r2SCAN meta-GGA run on Sr2CaTi3O9 (Pm) finished: density of states effective mass for electrons = 1.3 m0, conduction band effective density of states Nc at 300 K = 3.5e+19 per cm³, ΔE to next CB = 0.02 eV, mh* = 2.8 m0, hole DOS mass mdh = 6.1 m0, NV (300 K) = 3.7e+20 per cm³